Relaxed structures from a DFT study of cyclo[C(CH)CCCHCH(O)] adsorbed on Ir(100)

They can include metastable forms and reference structures, such as a clean host or a free molecule. Learned potentials proposed many of the starting structures, and made any amorphous part.

A slab (C6H3Ir80O), relaxed in rev-vdW-DF2 with the first 48 atoms held:
90
Lattice="10.9144 0 0 0 10.9144 0 0 0 25" pbc="T T F"
Ir 0 0 6
Ir 2.729 0 6
Ir 5.457 0 6
Ir 8.186 0 6
Ir 0 2.729 6
Ir 2.729 2.729 6
Ir 5.457 2.729 6
Ir 8.186 2.729 6
Ir 0 5.457 6
Ir 2.729 5.457 6
Ir 5.457 5.457 6
Ir 8.186 5.457 6
Ir 0 8.186 6
Ir 2.729 8.186 6
Ir 5.457 8.186 6
Ir 8.186 8.186 6
Ir 1.364 1.364 7.929
Ir 4.093 1.364 7.929
Ir 6.822 1.364 7.929
Ir 9.55 1.364 7.929
Ir 1.364 4.093 7.929
Ir 4.093 4.093 7.929
Ir 6.822 4.093 7.929
Ir 9.55 4.093 7.929
Ir 1.364 6.822 7.929
Ir 4.093 6.822 7.929
Ir 6.822 6.822 7.929
Ir 9.55 6.822 7.929
Ir 1.364 9.55 7.929
Ir 4.093 9.55 7.929
Ir 6.822 9.55 7.929
Ir 9.55 9.55 7.929
Ir 0 0 9.859
Ir 2.729 0 9.859
Ir 5.457 0 9.859
Ir 8.186 0 9.859
Ir 0 2.729 9.859
Ir 2.729 2.729 9.859
Ir 5.457 2.729 9.859
Ir 8.186 2.729 9.859
Ir 0 5.457 9.859
Ir 2.729 5.457 9.859
Ir 5.457 5.457 9.859
Ir 8.186 5.457 9.859
Ir 0 8.186 9.859
Ir 2.729 8.186 9.859
Ir 5.457 8.186 9.859
Ir 8.186 8.186 9.859
Ir 6.807 1.333 11.791
Ir 9.566 1.342 11.781
Ir 1.37 1.359 11.821
Ir 4.108 1.375 11.825
Ir 1.385 4.105 11.822
Ir 4.103 4.092 11.826
Ir 6.795 4.114 11.793
Ir 9.565 4.111 11.801
Ir 1.358 6.817 11.825
Ir 4.087 6.818 11.808
Ir 6.813 6.831 11.802
Ir 9.552 6.807 11.831
Ir 4.086 9.546 11.801
Ir 9.555 9.542 11.841
Ir 6.849 9.557 11.847
Ir 1.334 9.562 11.859
Ir 8.195 2.67 13.529
Ir 2.764 2.728 13.642
Ir 2.737 5.467 13.647
Ir 5.444 5.479 13.642
Ir 2.735 8.182 13.642
Ir 5.446 8.179 13.636
Ir 8.179 8.16 13.647
Ir 2.751 10.913 13.643
Ir 5.428 10.882 13.633
Ir 0.025 0.012 13.724
Ir 0.047 2.683 13.659
Ir 8.137 5.511 13.736
Ir -0.001 8.15 13.658
Ir 8.165 10.898 13.719
Ir 5.478 2.744 13.785
Ir 0.008 5.442 13.791
C 8.692 4.101 15.077
C 10.157 4.071 15.157
C 6.823 2.333 15.302
O 9.38 0.605 15.41
C 8.141 2.845 15.609
H 6.618 1.368 15.793
C 10.571 2.805 15.751
C 9.332 1.925 16.071
H 0.564 2.673 16.344
H 9.271 1.682 17.146

A slab (C6H3Ir80O), relaxed in rev-vdW-DF2 with the first 48 atoms held:
90
Lattice="10.9144 0 0 0 10.9144 0 0 0 25" pbc="T T F"
Ir 0 0 6
Ir 2.729 0 6
Ir 5.457 0 6
Ir 8.186 0 6
Ir 0 2.729 6
Ir 2.729 2.729 6
Ir 5.457 2.729 6
Ir 8.186 2.729 6
Ir 0 5.457 6
Ir 2.729 5.457 6
Ir 5.457 5.457 6
Ir 8.186 5.457 6
Ir 0 8.186 6
Ir 2.729 8.186 6
Ir 5.457 8.186 6
Ir 8.186 8.186 6
Ir 1.364 1.364 7.929
Ir 4.093 1.364 7.929
Ir 6.822 1.364 7.929
Ir 9.55 1.364 7.929
Ir 1.364 4.093 7.929
Ir 4.093 4.093 7.929
Ir 6.822 4.093 7.929
Ir 9.55 4.093 7.929
Ir 1.364 6.822 7.929
Ir 4.093 6.822 7.929
Ir 6.822 6.822 7.929
Ir 9.55 6.822 7.929
Ir 1.364 9.55 7.929
Ir 4.093 9.55 7.929
Ir 6.822 9.55 7.929
Ir 9.55 9.55 7.929
Ir 0 0 9.859
Ir 2.729 0 9.859
Ir 5.457 0 9.859
Ir 8.186 0 9.859
Ir 0 2.729 9.859
Ir 2.729 2.729 9.859
Ir 5.457 2.729 9.859
Ir 8.186 2.729 9.859
Ir 0 5.457 9.859
Ir 2.729 5.457 9.859
Ir 5.457 5.457 9.859
Ir 8.186 5.457 9.859
Ir 0 8.186 9.859
Ir 2.729 8.186 9.859
Ir 5.457 8.186 9.859
Ir 8.186 8.186 9.859
Ir 4.092 1.377 11.816
Ir 9.546 1.354 11.838
Ir 1.367 4.098 11.821
Ir 4.113 4.107 11.834
Ir 6.822 4.086 11.807
Ir 9.581 4.058 11.789
Ir 1.371 6.838 11.796
Ir 4.094 6.835 11.799
Ir 6.809 6.84 11.815
Ir 9.556 6.83 11.806
Ir 6.823 9.543 11.82
Ir 9.534 9.531 11.827
Ir 1.36 9.57 11.802
Ir 4.092 9.564 11.803
Ir 1.334 1.403 11.864
Ir 6.832 1.376 11.852
Ir 2.73 0.004 13.637
Ir 8.272 5.383 13.569
Ir 0.06 5.495 13.628
Ir 2.74 5.482 13.632
Ir 0.017 8.209 13.633
Ir 2.723 8.206 13.627
Ir 5.423 8.226 13.638
Ir -0.001 10.897 13.647
Ir 5.437 10.91 13.641
Ir 2.75 2.74 13.652
Ir 0.035 2.76 13.737
Ir 5.425 2.752 13.74
Ir 5.369 5.539 13.743
Ir 8.176 10.858 13.651
Ir 8.165 2.636 13.774
Ir 8.168 8.179 13.803
C 6.866 5.612 15.15
C 8.007 6.591 15.226
C 6.713 3.029 15.297
O 9.471 3.18 15.424
C 7.367 4.304 15.537
C 9.192 5.746 15.568
H 10.131 6.219 15.887
H 6.762 2.283 16.101
C 8.815 4.337 16.058
H 8.958 4.189 17.143
